DFT results

Q: What does HSE06 give for Ir2HfSc (#65) (remark: doubtful: it includes the strain energy of another functional's geometry)?
A: The ΔH_f is -1.15 eV atom⁻¹.

Q: What does MACE-MPA-0 (machine-learned potential) give for TiVZr2Si4 (#6)?
A: The ΔH_f is -0.72 eV atom⁻¹.

Q: What does PET-MAD-S 1.6 (machine-learned potential) give for FrAg3S2 (P-3m1) (remark: doubtful: it relaxed to a cell whose proportions differ from the given one's by over 8%)?
A: The ΔH_f is -0.50 eV atom⁻¹.

Q: What does r2SCAN+rVV10 give for Al2MoTi5C4 (#164)?
A: The ΔH_f is -0.79 eV atom⁻¹.

Task: estimate the LDA result for Ca4O3 (#215).
Answer: ΔH_f -2.61 eV atom⁻¹

Q: What does HSE06 give for In2SeMoO8 (#65)?
A: The ΔH_f is -1.29 eV atom⁻¹.

Task: estimate the vdW-DF3-opt1 result for η-Hf3N2 (#166).
Answer: ΔH_f -1.69 eV atom⁻¹

Experiment gives ZnAg2GeS4 (phase not stated) a formation enthalpy of -449.2 kJ/mol (298.15 K, from equilibrium with GeS, GeS2 and ZnS, extrapolated from about 500 K, EMF of galvanic cells).
Q: What does r2SCAN+rVV10 give for kesterite ZnAg2GeS4 (remark: doubtful: it includes the strain energy of another functional's geometry)?
A: The ΔH_f is -0.53 eV atom⁻¹.

Task: estimate the BLYP result for Ag6CuNiIn4 (Cm) (remark: doubtful: it includes the strain energy of another functional's geometry).
Answer: ΔH_f 0.16 eV atom⁻¹

Q: What does PBEsol give for Tl2SCl6 (Immm)?
A: The ΔH_f is -0.63 eV atom⁻¹.

Task: estimate the LDA result for Al7AuLa2 (#99).
Answer: ΔH_f -0.53 eV atom⁻¹

Q: What does PBEsol give for Zn2Be2TeS3 (#8)?
A: The ΔH_f is -0.76 eV atom⁻¹.

Q: What does HSE06 give for Al2Mg3Se6 (#146)?
A: The ΔH_f is -1.21 eV atom⁻¹.

Task: estimate the MS0 result for IrCsRb2O6 (#225).
Answer: ΔH_f -1.01 eV atom⁻¹

Q: What does HSE06 give for RbBrF (I4/mmm)?
A: The ΔH_f is -1.87 eV atom⁻¹.

Task: estimate the PBEsol result for TlPdMg4 (#97).
Answer: ΔH_f -0.22 eV atom⁻¹

Q: What does r2SCAN give for CoAuIn (Imma)?
A: The ΔH_f is 0.12 eV atom⁻¹.

Task: estimate the LDA result for CaO4 (#10).
Answer: ΔH_f -1.37 eV atom⁻¹

Task: estimate the WC result for RhRuZr4 (#123).
Answer: ΔH_f -0.51 eV atom⁻¹

Q: What does HSE06 give for Al5Rh3 (#35) (remark: doubtful: it includes the strain energy of another functional's geometry)?
A: The ΔH_f is -0.84 eV atom⁻¹.

Task: estimate the MS-B86bl result for MgNbSb (P4/nmm).
Answer: ΔH_f -0.29 eV atom⁻¹

Q: What does r2SCAN give for InLiCs2F6 (#164)?
A: The ΔH_f is -2.99 eV atom⁻¹.

Task: estimate the r2SCAN+SOC result for InHf8 (#139) (remark: doubtful: it includes the strain energy of another functional's geometry).
Answer: ΔH_f -0.06 eV atom⁻¹

Task: estimate the PBEsol result for Al9NiTi2 (#2).
Answer: ΔH_f -0.25 eV atom⁻¹